Calculated properties

[r²SCAN + dilute-defect thermodynamics] tungsten disilicide (I4/mmm), W-rich by 0.2 at.% (remark: this method missed its lab check on diffusion in compounds; may not be converged with the cell's size): effective activation energy of Si vacancy diffusion along the c axis at 300 °C (formation + migration) = 1.95 eV, effective activation energy of W vacancy diffusion along the c axis at 300 °C (formation + migration) = 12.64 eV, Q_eff (Si interstitial, ∥ c, 300 °C), formation plus migration = 9.82 eV